First-principles data

monoclinic HfO2 (P21/c), Al on Hf's site next to Lu on Hf's site, charge -1, spin 1/2, about C1 symmetry, nucleus: Lu with 7 O at 2.13 to 2.57 Å, part of the defect, 2.57 Å from the atom with the most spin / hybrid DFT (HSE06) (remark: this charge is never the stable one; the isotropic part lacks core polarization) / smallest in absolute value of the three ¹⁷⁵Lu principal hyperfine couplings: 26.7 MHz / principal ¹⁷⁵Lu hyperfine value (middle in size): 26.9 MHz / principal ¹⁷⁵Lu hyperfine value (largest in size): 55.8 MHz
molybdenum (#229), ordered alloy with Pb on 1 of 16 Mo sites, neutral Mo15Pb supercell, space group Pm-3m, uniaxial tension along [100], transverse stresses relaxed / DFT (r2SCAN) / interatomic distance for the most elongated Mo–Mo neighbor pair under 0% tensile strain: 3.263 Å / interatomic distance for the most elongated Mo–Mo neighbor pair under 1% tensile strain: 3.301 Å / interatomic distance for the most elongated Mo–Mo neighbor pair under 2.5% tensile strain: 3.358 Å / interatomic distance for the most elongated Mo–Mo neighbor pair under 5% tensile strain: 3.458 Å / interatomic distance for the most elongated Mo–Mo neighbor pair under 7.5% tensile strain: 3.562 Å / interatomic distance for the most elongated Mo–Mo neighbor pair under 10% tensile strain: 3.667 Å
α-cristobalite SiO2(101) with 4.9 single silanols per nm², S atom (in ClHSSb; bonded to H and Sb; accepting an H bond from O) of the adsorbed product of the step O-SbCl2* + H2S → O-SbCl(SH)* + HCl (earlier: SbCl3 binds at O-H and loses Cl as HCl), coverage 0.61 per nm² / r2SCAN ΔSCF on r2SCAN+rVV10 geometries (remark: not checked against measurements; the product may have lower forms) / initial-state contribution to the sulfur 2p3/2 chemical shift from sulfur with 2 bonded hydrogen neighbours in H2S vapour: 0.39 eV
GaSb (F-43m) with Ge on 6.25% of the Sb sites (1.1×10²¹ cm⁻³), periodic array of neutral dopants, at the undoped r2SCAN+rVV10 lattice, no spin-orbit coupling / HSE06 on r2SCAN geometries (remark: not checked against measurements) / number of mobile holes per impurity atom: 1 / calculated EC − EV of the undoped host: 0.838 eV
reaction Ni(tmeda)Cl2* + SiCl3* → Ni(tmeda)Cl* + SiCl4* on Ni/Si-terminated NiSi(010) (axes b < a < c), tmeda: tetramethylethylenediamine / rev-vdW-DF2 (remark: this method missed its lab check) / activation barrier with respect to the separately adsorbed reactants: 1.58 eV
non-crystalline In-Ga oxide of metal composition In:Ga = 1:2, Ga atom (bonded to 4 O; 3.68 Å from the defect) at an O vacancy holding one H (charge -1; as H on metal; the missing O was bonded to 2 In and 2 Ga; nearest metals In at 1.8 Å, Ga at 2.0 Å, In at 2.1 Å, Ga at 2.5 Å and Ga at 3.7 Å) / DFT (r2SCAN) (remark: not checked against measurements; a learned potential made the glass; metals trap two of the electrons, and in HSE06 such forms are almost never as stable as charge +1; without the cell's charged background, about 0.2 eV higher per unit of positive charge; with the core hole its sign may differ) / initial-state Ga 1s binding energy relative to the average for gallium in the defect-free film: 0.00 eV / initial-state contribution to the Ga 1s binding energy shift, referenced to the same atom with no defect present: 0.02 eV
dissociation of adsorbed N2H4 into 2 adsorbed NH2 on Rh(111) at a F precoverage of 11.9 nm⁻², 1.01 nm² surface supercell / harmonic transition-state theory on r2SCAN+rVV10//rev-vdW-DF2 (remark: the same calculation in rev-vdW-DF2 missed its lab check on clean surfaces' barriers; the layer rearranges into a higher form than its reference, and a lower one may exist; the slab's lower magnetic state isn't used) / base-10 logarithm of the per-site reverse rate constant in s⁻¹ at 300 °C and unit coverages: -2.0
cobalt metal(20-23) surface (#194), unreconstructed stepped surface, (10-11) terraces with closely spaced top two planes, PBEsol minimum-energy edge termination with 7-fold coordinated Co as its least coordinated atom / LDA on rescaled PBEsol geometries (remark: not checked against measurements) / vacuum work function: 5.05 eV; vs experimental value: Co (hcp, P63/mmc): work function 5 eV
Ru(acac)2(CO)2* ⟶ Ru(acac)2(CO)* + CO* over Ru(10-15) at a precoverage of 5.9 O nm⁻², 1.69 nm² cell, acac: acetylacetonate / r2SCAN+rVV10//rev-vdW-DF2 (remark: the same calculation in rev-vdW-DF2 missed its lab check on clean surfaces' barriers; the layer rearranges into a higher form than its reference, and a lower one may exist; the search may have missed a lower arrangement of the layer) / activation barrier relative to the adsorbed reactant: 0.13 eV
zinc-blende InP (F-43m), P on In's site next to P on In's site, charge 0, C1 symmetry / RPBE at r2SCAN's lattice (remark: further local modes may be missing) / mean distance from P to 2 P neighbours (for the defect's P with the shorter distance to its nearest P, 64-site cell, one k-point): 2.229 Å / mean distance from P to 3 P neighbours (for the defect's P with the longer distance to its nearest P, 64-site cell, one k-point): 2.290 Å
hydroxylated α-Al2O3(0001) surface with 15.3 bridging OH groups per nm², C atom (in C4H10AlO4; bonded to H, O and 2 C) of the adsorbed product of the step O-AlMe(OiPr)* + O3 → O-Al(OiPr)(OOOMe)* (earlier: AlMe2(OiPr) monomer binds at O-H and loses Me as CH4), areal coverage of 0.73 per square nanometer / r2SCAN ΔSCF on r2SCAN+rVV10 geometries (remark: not checked against measurements; the product may have lower forms) / chemical shift of the C 1s binding energy against C with H, O and 2 C neighbours in a free dimethylaluminium isopropoxide (DMAI) molecule: -1.72 eV / initial-state part of the C 1s shift (relative to C bonded to H, O and 2 C in gaseous AlMe2(OiPr)): -0.95 eV / core-hole screening contribution to the C 1s shift relative to C bonded to H, O and 2 C in gaseous dimethylaluminium isopropoxide: -0.77 eV